Simulation summary

Sr3CaCuAgSb2 (Pmm2), 1 + 1 superlattice
functional: HSE06
average distance from Ag to its 14 nearest neighbors: 3.619 angstrom